Calculated properties

Cu2TlAlS4 (I-42m) by DFT-PBEsol (remark: without LO-TO splitting) -> top zone-centre optical mode 450 cm-1
1T-TiS2 (P-3m1), +3.38% shear strain between [11-20] and [1-100] by DFT (LDA) (remark: without LO-TO splitting) -> top zone-centre optical mode 388 cm-1
AlInSi2S6 (Cm), -1.2% uniaxial strain along [100] by MACE-MPA-0+D3(BJ) (machine-learned potential) (remark: without LO-TO splitting) -> top zone-centre optical mode 500 cm-1
GaAlNSb (Pmn21) by DFT-r2SCAN (remark: doubtful: it relaxed to a cell whose proportions differ from the given one's by over 8%; without LO-TO splitting) -> top zone-centre optical mode 682 cm-1
MgRh2In (Fm-3m) by CHGNet 0.3.0 (machine-learned potential) (remark: without LO-TO splitting) -> top zone-centre optical mode 169 cm-1
CaMg5Se6 (C2/m), (100) in-plane biaxial strain of -1% by DFT-PBEsol (remark: without LO-TO splitting) -> top zone-centre optical mode 318 cm-1
WNb3Si3Ge (Pm) by DFT-PBEsol (remark: without LO-TO splitting) -> top zone-centre optical mode 429 cm-1
ilmenite-type zinc metatitanate (R-3) by DFT-r2SCAN (remark: without LO-TO splitting) -> top zone-centre optical mode 705 cm-1
CsRb2Ir3Te6 (Cm) by DFT-HSE06 (remark: without LO-TO splitting) -> top zone-centre optical mode 186 cm-1
CsRbBr2 (P4/mmm) by DFT-PBEsol (remark: without LO-TO splitting) -> top zone-centre optical mode 94 cm-1
TiTa4 (R-3m), (0001) in-plane biaxial strain of -3.6% by DFT-PBEsol (remark: without LO-TO splitting) -> top zone-centre optical mode 201 cm-1
GaAlAsBi (Pmc21) by PET-OMAD-S (machine-learned potential) (remark: without LO-TO splitting) -> top zone-centre optical mode 332 cm-1
Ba4PtPd (C2/m) by PET-OMat-S (machine-learned potential) (remark: without LO-TO splitting) -> top zone-centre optical mode 101 cm-1
TaNb2Mo2Rh (I4mm), under 16 GPa by PET-OMAD-S (machine-learned potential) (remark: without LO-TO splitting) -> top zone-centre optical mode 278 cm-1
GeClBr (C2/m) by DFT (LDA) (remark: without LO-TO splitting) -> top zone-centre optical mode 237 cm-1
Ba5Se4Te (I4/m) by PET-OMat-S+D3(BJ) (machine-learned potential) (remark: without LO-TO splitting) -> top zone-centre optical mode 135 cm-1